Al2BP3 in Imm2; DFT-PBEsol; aggregate compressional wave velocity VP 8.565 km s⁻¹; transverse sound velocity vt of the polycrystalline aggregate 4.941 km s⁻¹; Debye temperature from elastic constants 633.4 K
TiHfCP in P4/mmm; SevenNet-0 (machine-learned potential); average volume per atom 14.6 Å³ per atom